Simulation summary

We ran HSE06 hybrid DFT on an interstitial Hf atom in diamond cubic silicon in Fd$\bar{3}$m, no. 227 (charge 0, spin 1, about C3v symmetry, nucleus: Si with 4 Si at 2.33 to 2.35 Å, 4.54 Å from the atom with the most spin, mean of 6 alike) (remark: the ground state is unsure; sensitive to the k-mesh; the isotropic part lacks core polarization) and found that its isotropic part of the ²⁹Si hyperfine tensor is -10.4 MHz and its axial spin-dipolar term b of the ²⁹Si A-tensor (A∥ = a$_{iso}$ + 2b) is -0.14 MHz. When a Mn atom occupying a Si lattice site in 4H-silicon carbide (4H polytype, charge 0, spin 3/2, on the hexagonal site of Si, about C3v symmetry, nucleus: Si with 4 C at 1.87 to 1.89 Å, 3.12 Å from the atom with the most spin, mean of 3 alike) is calculated with HSE06 hybrid DFT (remark: may be spin-contaminated; the isotropic part lacks core polarization), the isotropic part of the ²⁹Si hyperfine tensor is -14.7 MHz and the axial spin-dipolar term b of the ²⁹Si A-tensor (A∥ = a$_{iso}$ + 2b) is -1.08 MHz. When an interstitial H atom adjacent to an interstitial H atom in beta-silicon nitride (charge -1, spin 1/2, about Cs symmetry, nucleus: Si with 4 N at 1.71 to 1.73 Å, 3.13 Å from the atom with the most spin, mean of 2 alike) is calculated with HSE06 hybrid DFT (remark: this charge is never the stable one; the isotropic part lacks core polarization), the isotropic part of the ²⁹Si hyperfine tensor is -87.8 MHz and the axial spin-dipolar term b of the ²⁹Si A-tensor (A∥ = a$_{iso}$ + 2b) is -3.80 MHz.